DFT results

Task: estimate the PBEsol result for pseudobrookite-type aluminum titanate (biaxially strained by -0.75% in the (100) plane) (remark: without LO-TO splitting).
Answer: highest optical phonon frequency at Γ 884 cm⁻¹

Task: estimate the PET-OMat-S+D3(BJ) (machine-learned potential) result for CsCl-type potassium hydride (biaxially strained by +2.4% in the (001) plane).
Answer: minimum optical phonon frequency ω_min at the Γ point (imaginary modes negative) 397.2 cm⁻¹

Task: estimate the OFR2 result for ordered Cs0.5Rb0.5LiS in No. 99.
Answer: volume per atom 24.0 Å³ per atom

Task: estimate the PBEsol result for SrScAu2Ga2 in No. 164.
Answer: volume per atom 21.1 Å³ per atom

Task: estimate the PBE0 result for CsInW2O8 in No. 164.
Answer: volume per atom 20.9 Å³ per atom

Q: What does PBEsol give for ReB2 in R-3m?
A: The minimum optical phonon frequency ω_min at the Γ point (imaginary modes negative) is 92.69 cm⁻¹.

Task: estimate the SevenNet-0 (machine-learned potential) result for Nb2C in P-3m1 (+1.6% biaxial strain in the (10-10) plane).
Answer: volume per atom 14.6 Å³ per atom

Q: What does PBEsol give for Ga4PBi2Sb in R3m?
A: The minimum optical phonon frequency ω_min at the Γ point (imaginary modes negative) is 26.67 cm⁻¹.